Calculated properties

formula; space group; functional; result
Cs2CoNbS4; P-1; r²SCAN+rVV10; "Co–S nearest-neighbor distance 2.25 Å; Nb–S nearest-neighbor distance 2.29 Å; Cs–S nearest-neighbor distance 3.52 Å"
In2GaSn; P4/mmm; r²SCAN; "Ga–Sn nearest-neighbor distance 3.09 Å; nearest-neighbour spacing d(In–In) 3.09 Å"
Ba3Mn2ScO9; P-3m1; r²SCAN+U; "Mn–O nearest-neighbor distance 1.87 Å; Sc–O nearest-neighbor distance 2.11 Å; Ba–O nearest-neighbor distance 2.80 Å"
SrPd2Au; R-3m; r²SCAN; "Pd–Au nearest-neighbor distance 2.76 Å; Sr–Pd nearest-neighbor distance 3.16 Å; Sr–Au nearest-neighbor distance 3.22 Å"
K2Zn2(SO4)3; P213; r²SCAN; "S–O nearest-neighbor distance 1.47 Å; Zn–O nearest-neighbor distance 2.05 Å; K–O nearest-neighbor distance 2.83 Å"
NaGd2TaO6; P21/c; r²SCAN; "Ta–O nearest-neighbor distance 1.97 Å; Na–O nearest-neighbor distance 2.24 Å; Gd–O nearest-neighbor distance 2.26 Å"
Y2MgSi2; P4/mbm; r²SCAN; "nearest-neighbour spacing d(Si–Si) 2.39 Å; Mg–Si nearest-neighbor distance 2.87 Å; Y–Si nearest-neighbor distance 2.96 Å"
Mg2NiRh; P4/mmm; r²SCAN; "Mg–Ni nearest-neighbor distance 2.64 Å; Mg–Rh nearest-neighbor distance 2.64 Å"
NaBaTaSe4; P21/m; r²SCAN+rVV10; "Ta–Se nearest-neighbor distance 2.36 Å; Na–Se nearest-neighbor distance 3.08 Å; Ba–Se nearest-neighbor distance 3.22 Å"
K2LaAcTe4; P2/m; r²SCAN+rVV10; "La–Te nearest-neighbor distance 3.25 Å; Ac–Te nearest-neighbor distance 3.32 Å; K–Te nearest-neighbor distance 3.51 Å"
Hf3Se4; C2/m; r²SCAN; Hf–Se nearest-neighbor distance 2.64 Å
Y2RuZn6; P-3m1; r²SCAN; "Ru–Zn nearest-neighbor distance 2.56 Å; Y–Zn nearest-neighbor distance 3.00 Å"